compound & symmetry & functional & result \\
\hline
Ti$_{3}$PdC & Cmcm, no. 63 & r2SCAN & absorption of a small sphere in water (400 to 700 nm) 17 μm²/μm³; absorption of a small sphere in water (700 to 1350 nm) 5.0 μm²/μm³ \\
Ag$_{4}$ZnAl$_{3}$ & I4/mmm, no. 139 & r2SCAN & nearest neighbours (Ag–Al) 2.82 Å; nearest neighbours (Ag–Zn) 2.82 Å \\
Y$_{4}$Bi$_{2}$N & I4/mmm, no. 139 & r2SCAN+rVV10 & volume 25.2 Å³ per atom \\
C$_{8}$H$_{11}$ClOPtS & P-1, no. 2 & r2SCAN+rVV10 & computed band gap 3.57 eV \\